Simulation summary

RuCp2 adsorbed on bare CoSi2(111), ending in a Si-Co-Si trilayer, molecular adsorption, coverage 0.91 nm⁻² | rev-vdW-DF2 (remark: not checked against measurements) | adsorption energy (negative if bound) -0.58 eV
Hf(OiPr)4 adsorbed on amorphous SiO2 with 4.1 Si-CH3 per nm², molecular adsorption, coverage 0.34 nm⁻² | rev-vdW-DF2//r2SCAN+rVV10 (remark: not checked against measurements; one small patch, and a learned potential made the glass; counts from the monomer, though the vapour can be largely dimers; at best metastable, as a reacted form is lower in r2SCAN+rVV10) | adsorption energy (negative if bound) -0.81 eV
MoO<sub>2</sub>Cl<sub>2</sub> on Si(100)-(2×1) where every dimer carries one OH on one atom and one H on the other, the OH always on the same side of the row, molecular adsorption, coverage 0.85 nm⁻² | CCSD(T)-corrected RPA+rSE//r2SCAN+rVV10 (remark: not checked against measurements; at best metastable, as a reacted form is lower in r2SCAN+rVV10) | adsorption energy (negative if bound) -0.97 eV
aniline adsorbed on chlorinated rutile TiO2(110), with 2.6 terminal Cl and 2.6 bridging Cl per nm², molecular adsorption, coverage 0.87 nm⁻² | rev-vdW-DF2//r2SCAN+rVV10 (remark: not checked against measurements; depends on the slab's thickness) | adsorption energy (negative if bound) -1.48 eV
Al(acac)3/Cu(111) (bare surface), molecular adsorption, coverage 0.67 nm⁻² | rev-vdW-DF2 (remark: the same calculation in r2SCAN+rVV10 missed its lab check) | adsorption energy (negative if bound) -0.69 eV
adsorbed HI on Mo(321) | r2SCAN+rVV10//rev-vdW-DF2 (remark: the same calculation in rev-vdW-DF2 missed its lab check) | adsorption energy (negative if bound) -1.07 eV
Ni(tmeda)Cl2 adsorbed on Si-terminated NiSi2(111), tmeda: tetramethylethylenediamine | optB88-vdW//rev-vdW-DF2 (remark: the same calculation in rev-vdW-DF2 missed its lab check; some starts fell apart, so it may be short-lived) | adsorption energy (negative if bound) -1.75 eV | formation energy (against Ni(s), CH4(g), NH3(g), HCl(g) and H2(g)) 3.13 eV
MoOCl<sub>4</sub> on clean NiAl(110), molecular adsorption, coverage 1.08 nm⁻² | vdW-DF2 (remark: the same calculation in r2SCAN+rVV10 missed its lab check; at best metastable, as a reacted form is lower in r2SCAN+rVV10) | adsorption energy (negative if bound) -2.39 eV
EtSH adsorbed on hydroxylated monoclinic HfO2(001), with 7.6 bridging OH per nm², molecular adsorption, coverage 0.95 nm⁻² | RPA+rSE@PBEsol//r2SCAN+rVV10 (remark: not checked against measurements) | adsorption energy (negative if bound) -0.93 eV
BCl<sub>2</sub> bound to hydroxylated α-Al<sub>2</sub>O<sub>3</sub>(0001), areal density of bridging OH 15.3/nm², molecular adsorption, coverage 0.73 nm⁻² | HSE06-D3//r2SCAN+rVV10 (remark: not checked against measurements) | adsorption energy (negative if bound) -1.84 eV
EtOH adsorbed on β-Si3N4(0001) with 6.0 F and 6.0 NH per nm², coverage 0.67 per nm², intact | rev-vdW-DF2//r2SCAN+rVV10 (remark: not checked against measurements) | adsorption energy (negative if bound) -0.51 eV
AlMe2Cl adsorbed on TiN(111), with a full layer of F in the places of the next N, coverage 1.08 per nm², intact | rev-vdW-DF2 (remark: not checked against measurements; an idealized termination; counts from the monomer, though the vapour can be largely dimers) | adsorption energy (negative if bound) -0.44 eV
Br(ads) on Al<sub>3</sub>Sc(111) with Al/Sc termination and 12.1 N(ads) per nm² already present, 1.16 nm² surface supercell | RPBE//rev-vdW-DF2 (remark: the same calculation in rev-vdW-DF2 missed its lab check on clean surfaces; the surface itself rearranges; the layer rearranges into a lower form than its reference; an adsorbed state may be short-lived; the layer has a lower arrangement that the search missed; may include a further rebuilding of the surface) | adsorption energy (negative if bound) -3.76 eV | change in adsorption energy from the clean surface (positive if weaker) -0.73 eV
IrF<sub>4</sub>/IrAl(110) with mixed Al/Ir termination | optB88-vdW//rev-vdW-DF2 (remark: the same calculation in rev-vdW-DF2 missed its lab check) | adsorption energy (negative if bound) -5.32 eV | formation energy (against Ir(s), HF(g) and H2(g)) -0.87 eV
adsorbed CH<sub>3</sub>NCH<sub>2</sub> on Ir(111) | r2SCAN+rVV10//rev-vdW-DF2 (remark: the same calculation in rev-vdW-DF2 missed its lab check) | adsorption energy (negative if bound) -2.27 eV | formation energy (against CH4(g), NH3(g) and H2(g)) 1.22 eV
SiCl<sub>3</sub>OCH(CH<sub>3</sub>)<sub>2</sub> adsorbed on the Si-terminated C54 TiSi<sub>2</sub>(111) surface | r2SCAN+rVV10//rev-vdW-DF2 (remark: the same calculation in rev-vdW-DF2 missed its lab check) | adsorption energy (negative if bound) -0.58 eV | formation energy (against CH4(g), H2O(g), SiH4(g), HCl(g) and H2(g)) -1.80 eV
octafluorocyclobutane adsorbed on a free monolayer of MoS2, with one top S in 16 missing, molecular adsorption, coverage 0.72 nm⁻² | r2SCAN+rVV10 (remark: not checked against measurements) | adsorption energy (negative if bound) -0.39 eV
RhH(PF<sub>3</sub>)<sub>4</sub> on P-precovered Rh(111) (5.1 P/nm²), 1.57 nm² surface supercell | optB88-vdW//rev-vdW-DF2 (remark: the same calculation in rev-vdW-DF2 missed its lab check on clean surfaces) | adsorption energy (negative if bound) -0.78 eV
MoO<sub>2</sub>Cl<sub>2</sub> on Si-terminated tetragonal MoSi<sub>2</sub>(112) with 7.3 preadsorbed H atoms per nm², 1.24 nm² surface supercell | RPBE//rev-vdW-DF2 (remark: the same calculation in rev-vdW-DF2 missed its lab check on clean surfaces; the surface itself rearranges; the layer rearranges into a higher form than its reference, and a lower one may exist; an adsorbed state may be short-lived; it may split as it lands) | adsorption energy (negative if bound) -0.81 eV | change in adsorption energy from the clean surface (positive if weaker) 0.59 eV
TiI4 on (2×1) Si0.5Ge0.5(100) with the dimer dangling bonds saturated by hydrogen, one H per dimer atom, 0.82 intact molecules per nm² | rev-vdW-DF2//r2SCAN+rVV10 (remark: not checked against measurements; one random arrangement of the alloy) | adsorption energy (negative if bound) -0.46 eV
atomic F adsorbed on bare NiSi(010), in the setting Pnma, whose b is the shortest axis, surface concentration 0.89E14 cm-2 | r2SCAN+rVV10 (remark: not checked against measurements; the thin slab distorts; the surface is metastable, as it has a lower form) | adsorption energy (negative if bound) -5.57 eV | adsorption energy (against half a free F2 molecule) -4.71 eV
Ru(acac)2(CO)2 adsorbed on Ru(0001) precovered with 13.2 Al per nm², 1.59 nm² cell, acac: acetylacetonate | rev-vdW-DF2 (remark: this method missed its lab check on clean surfaces; the surface itself rearranges; the search may have missed a lower arrangement of the layer) | adsorption energy (negative if bound) -2.49 eV | change in adsorption energy from the clean surface (positive if weaker) 0.39 eV
Ti(OiPr)4 adsorbed on 4H-SiC(0001), with one H on each top Si atom, molecular adsorption, coverage 0.64 nm⁻² | ωB97M-V//r2SCAN+rVV10 (remark: not checked against measurements) | adsorption energy (negative if bound) -0.93 eV
CH<sub>2</sub> adsorbed on hydroxylated monoclinic ZrO<sub>2</sub>(-111) with 4.5 × 10¹⁴ bridging OH per cm², molecular adsorption, coverage 0.75 nm⁻² | ωB97M-V//r2SCAN+rVV10 (remark: not checked against measurements) | adsorption energy (negative if bound) -2.80 eV
atomic H adsorbed on Ge(100)-(2×1), with one OH and one H on each dimer, and every OH on the same side of the row, surface concentration 0.78E14 cm-2 | ωB97M-V//r2SCAN+rVV10 (remark: not checked against measurements; at best metastable, as a reacted form is lower in r2SCAN+rVV10; a bond of the surface opens) | adsorption energy (negative if bound) -1.51 eV | adsorption energy (against half a free H2 molecule) 0.84 eV